GaAlN2 (Pca21); HSE06@PBE; calculated direct band gap 4.352 eV
AuCuF6 (P21/c), (010) surface, 5.5 Å film; TASK; calculated direct band gap 0.477 eV
Ba2TiSe4(100) (I4/mmm, tetragonal), 12.3 Å thick; GGA-PBEsol (remark: doubtful: the gap is so narrow that the bands may be crossed or inverted); calculated direct band gap 0.281 eV
KAg2PSe4(100) (I-42m, tetragonal), 6.8 Å thick; HISS; calculated direct band gap 2.635 eV
ordered Cd0.8Zn0.2Se0.4Te0.6(010) (Imm2, orthorhombic), 8.8 Å thick; HSE; calculated direct band gap 2.059 eV
Sr2ZnPAs(110) (Cmc2_1, orthorhombic), 8.2 Å thick; HISS; calculated direct band gap 1.822 eV
SrMg2F6(11-20) (P-31m, trigonal), 5.2 Å thick; HSE; calculated direct band gap 8.319 eV
La2GeI2 (R-3m, rhombohedral), 2D sheet, 1L; rVV10; calculated direct band gap 0.402 eV
SrWO4, (010) film, about 12 Å thick (on the ordered crystal's own axes), with Se for the outermost O; HISS; calculated direct band gap 2.414 eV
CsRbPdSe2 (Imm2), (010) surface, 7.6 Å film; HSE12; calculated direct band gap 2.482 eV
GaAl2BP4 (P3m1), (11-20) surface, 9.2 Å film; HSE; calculated direct band gap 1.873 eV
ordered In0.2Ga0.4Al0.4Sb(010) (Cm, monoclinic), 6.6 Å thick; HISS; calculated direct band gap 1.099 eV